{"formula": "trigonal ordered In0.5Al1.5BP3", "sg": "P3m1", "case": "neutral P-site vacancy (site 6 of 6), 36 atoms/cell", "xc": "DFT-HSE06", "remark": "doubtful", "calculated maximum gap around the Fermi energy [eV]": 0.673}
{"formula": "MgGa8", "sg": "I4/mmm", "xc": "DFT-PBEsol", "incompressibility [GPa]": 60}
{"formula": "Sc2Pt2Ga3Al", "sg": "Cm", "case": "(010) surface, 8.4 Å film", "xc": "DFT-HSE06", "work function Φ [eV]": 4.43}
{"formula": "monoclinic ordered MoS0.5SeTe0.5", "sg": "C2/m", "xc": "DFT (LDA)", "hole eff. mass (directional harmonic avg.) [m0]": 1.349}
{"formula": "monoclinic Ba2AlTe4", "sg": "P21/m", "case": "neutral Al-site vacancy, 28-atom cell, chemical potentials of the pure elements", "xc": "PET-MAD-S 1.6 (machine-learned potential)", "formation enthalpy [eV]": 3.11}
{"formula": "HfPd9Sn2", "sg": "P4/mmm", "case": "neutral Hf-on-Pd antisite (site 1 of 4), 24-atom cell, from the pure elements", "xc": "DFT-PBEsol", "formation enthalpy [eV]": 1.87}
{"formula": "trigonal KCdSbCl6", "sg": "P312", "case": "(11-20) surface, 10.3 Å thick layer", "xc": "N12", "remark": "doubtful: it includes the strain energy of another functional's geometry", "specific surface energy [J/m^2]": 0.08}
{"formula": "tetragonal CaLaSe2", "sg": "I41/amd", "case": "neutral La on the Ca site, 32-atom cell, chemical potentials of the pure elements", "xc": "DFT-PBEsol", "formation enthalpy [eV]": -0.10}
{"formula": "SrMg2Zn2", "sg": "I4/mmm", "case": "(100) surface, 13.3 Å film", "xc": "r²SCAN+rVV10", "specific surface energy [J/m^2]": 0.91}
{"formula": "orthorhombic ZrTiNi2InSb", "sg": "Fdd2", "xc": "r²SCAN+rVV10", "remark": "doubtful: it includes the strain energy of another functional's geometry", "mixing energy relative to Ti2Ni2InSb and Zr2Ni2InSb in the I-42d structure [meV/atom]": 16.33}
{"formula": "orthorhombic IrSn2Pb2", "sg": "Pnc2", "xc": "rev-vdW-DF2", "optical reflectivity at a wavelength of 589 nm [%]": 63.96, "index of refraction at 193 nm": 0.722, "extinction coefficient k at 193 nm": 2.189}
{"formula": "K2NiF4-type Ca2SiO4", "sg": "I4/mmm", "case": "(100) surface, 3.6 Å film", "xc": "DFT-r2SCAN", "specific surface energy [J/m^2]": 1.11}
{"formula": "orthorhombic Ca2In8Sn", "sg": "Cmmm", "case": "Sr at the Ca position, 1/6 substitution", "xc": "HISS", "electronic density of states near the Fermi level (within about 0.4 eV) [states/eV per atom]": 0.417}
{"formula": "tetragonal DyRuAsO", "sg": "P4/nmm", "xc": "DFT-r2SCAN", "total magnetic moment per atom [Bohr magnetons per atom]": 1.23}
{"formula": "CsPbAs", "sg": "Cm", "case": "K substituting for Cs, 1 in 12", "xc": "DFT-r2SCAN", "a [Å]": 7.579, "unit cell dimension b [Å]": 4.385, "c lattice constant [Å]": 7.280, "average distance from the dopant site to its 3 nearest neighbors [Å]": 3.299, "relative variation of the volume per atom [%]": -0.802}
{"formula": "tetragonal V2MoAu", "sg": "P4/mmm", "case": "(110) surface, 11.0 Å thick layer", "xc": "DFT-r2SCAN", "mean distance to the closest neighbouring atom [Å]": 2.568, "extent of the slab's atomic coordinates along the surface normal [Å]": 8.889, "minimum interatomic distance [Å]": 2.483}
{"formula": "tetragonal Sc5PtAu4", "sg": "P4/mmm", "case": "(110) surface, 4.7 Å thick layer", "xc": "r²SCAN+SOC", "work function Φ [eV]": 3.70}
{"formula": "rhombohedral InSbTe2", "sg": "R3m", "xc": "sX-LDA", "calculated E_g [eV]": 0.00}
{"formula": "trigonal Ta3Cu2Al3", "sg": "P3m1", "case": "(11-20) surface, 8.7 Å thick layer", "xc": "DFT-HSE06", "calculated E_g [eV]": 0.00}
{"formula": "Pt3Ni4", "sg": "R3m", "case": "Pd substituting for Ni (site 2 of 4), 6.25% Pd", "xc": "DFT-PBEsol", "electronic density of states near the Fermi level (within about 0.4 eV) [states/eV per atom]": 1.444, "spin polarization near the Fermi level [%]": -51.71, "total spin moment per cell [μB]": 13.77, "maximum site-projected spin moment [μB]": 0.811}
{"formula": "hexagonal Pt2Zn3Sn2", "sg": "P63/mmc", "case": "In at the Zn position (9-fold site), 1/18 substitution", "xc": "PET-OMat-S (machine-learned potential)", "ΔE_sub [eV]": 0.50}
{"formula": "tetragonal Y2Ni4AlSi3", "sg": "P-4m2", "case": "neutral Al on the Y site, 30-atom cell, chemical potentials of the pure elements", "xc": "DFT-PBEsol", "formation enthalpy [eV]": 3.14}
{"formula": "α-FeSi2", "case": "Bi at the Si position, 1/16 substitution", "xc": "DFT-PBEsol", "electronic density of states near the Fermi level (within about 0.4 eV) [states/eV per atom]": 0.468, "spin polarization near the Fermi level [%]": 21.12, "total spin moment per cell [μB]": 1.807, "maximum site-projected spin moment [μB]": 0.291}
{"formula": "monoclinic Li2BaSiSSe3", "sg": "Cm", "case": "Br at the Se position (site 1 of 2), 1/12 substitution", "xc": "AM05", "remark": "doubtful: it includes the strain energy of another functional's geometry", "ΔE_sub [eV]": 1.12}